Computed values

In5AlN6 in Cm was studied in PET-OMAD-S (machine-learned potential), where its formation energy equals -0.22 eV/atom.

Within GFN1-xTB (tight binding), SnSi5C6 in Cm (-3.6% biaxial strain in the (001) plane) is found to have a hole mass (harmonic mean over directions) of 1.266 m_e, an energy relative to the unstrained cell of 38.20 meV/atom and a mean in-plane stress, positive in tension of -15.18 GPa.

MgCl2 in P42/mnm was studied in DFT (r2SCAN), where its static dielectric constant equals 7.6.

Within SevenNet-l3i5 (machine-learned potential), Nb3W3C5 in Cm (under biaxial strain of +1.6% in the (001) plane) is found to have an energy relative to the unstrained cell of 4.650 meV/atom and a mean in-plane stress, positive in tension of 3.949 GPa.

Within GFN1-xTB (tight binding), ordered Ge0.5Si2.5N4 in I-4 (remark: doubtful) is found to have a hole mass (harmonic mean over directions) of 2.351 m_e.

HfZrTiN3 in I4mm (under biaxial strain of +2.25% in the (100) plane) was studied in SevenNet-l3i5 (machine-learned potential), where its energy relative to the unstrained cell equals 14.35 meV/atom and its mean in-plane stress, positive in tension equals 8.860 GPa.

An atomically thin sheet of ordered Mo0.25W0.75Te2 was studied in DFT (PBEsol), where its mean electron effective mass equals 0.45 m_e.

CrFeNiCu in P4mm was studied in DFT (r2SCAN), where its density of states within about 0.2 eV of the Fermi level equals 0.814 states/eV per atom, its mean Fermi velocity equals 2.749 10⁵ m/s, its spin polarisation near the Fermi level equals -10.29 % and its largest spin moment on one atom equals 2.886 μB.

Sr2ZrSnO6 in I4/m (under biaxial strain of +1.5% in the (100) plane) was studied in MACE-MPA-0 (machine-learned potential), where its energy relative to the unstrained cell equals 5.423 meV/atom and its mean in-plane stress, positive in tension equals 4.023 GPa.

Within DFT (PBEsol), InAlAsP in Pmm2 is found to have a volume of 24.0 Å³/atom.

ordered Ge1.5Si1.5P4 in Pm was studied in DFT (PBEsol) (remark: doubtful), where its density of states within about 0.4 eV of the Fermi level equals 0.206 states/eV per atom.

Within DFT (PBEsol), bismuth trioxide in R-3c (remark: doubtful: it includes the strain energy of another functional's geometry) is found to have a formation energy of -1.21 eV/atom. As measured, Bi2O3 (P21/c) has a formation enthalpy of -573.9 kJ/mol.

Within SevenNet-0 (machine-learned potential), Y2TaNbO8 in P2 (remark: without LO-TO splitting) is found to have a highest zone-center phonon frequency of 774 cm-1.

ordered Zr0.5Ti0.5O2 in P-4m2 (under 5 GPa) was studied in DFT (PBE) (remark: doubtful), where its hole mass (harmonic mean over directions) equals 1.154 m_e.

CSi2O6 in C2 was studied in GW (G0W0@PBEsol), where its computed smallest direct gap equals 9.024 eV.

Within GFN1-xTB (tight binding), SnSi4Ge5 in I-4 is found to have an elastic constant C13 of 58.68 GPa, an elastic constant C33 of 112.6 GPa, an elastic constant C44 of 44.74 GPa, a Poisson's ratio (Hill average) of 0.294, a Vickers hardness (empirical estimate) of 5.494 GPa and a longitudinal speed of sound in a polycrystal of 5.494 km/s.

Within DFT-LDA, HfSSe in P3m1 is found to have an elastic constant C33 of 59.24 GPa and an elastic constant C44 of 18.17 GPa.

Within DFT (PBE), CdHgZn2S4 in Cm (under 6 GPa) is found to have a computed smallest direct gap of 0.982 eV.

Within PBE0@PBE, ordered Sn0.5Si0.5O2 in F-43m is found to have a computed band gap of 5.66 eV.

Within SevenNet-l3i5 (machine-learned potential), Bi4PO4I in C2/m is found to have a bulk modulus of 47 GPa.

NaMnZr2F11 in C2/m was studied in DFT (r2SCAN), where its largest spin moment on one atom equals 4.640 μB.

Within DFT (PBE), RuCu2 in Fm-3m (remark: doubtful) is found to have a mean Fermi velocity of 2.630 10⁵ m/s.

Within PET-OMAD-S (machine-learned potential), LaBiSc2O6 in P3m1 (under 5 GPa) is found to have a volume of 12.9 Å³/atom.

Within DFT-LDA, RuCoIr2Si8 in P2/m is found to have a density of 7.504 g/cm³, a mean distance to the nearest neighbour of 2.332 Å, a lattice constant a of 6.881 Å, a lattice constant b of 3.829 Å, a lattice constant c of 6.899 Å and a β of the conventional cell of 110.6 °.